DFT results

With HSE06+BSE, we obtain for SrZnF4 (I41/a) an exciton binding energy (lowest direct state) of 1.950 eV, a lowest dipole-allowed exciton energy of 5.634 eV and a RI at 589 nm (incl. excitons) of 1.490. Experiment gives it a refractive index of 1.455 (at 589 nm).
Calculations on Ti5CoSi2 (P-4m2) with MS0 yield an electronic density of states near the Fermi level (within about 0.2 eV) of 1.260 states/eV per atom.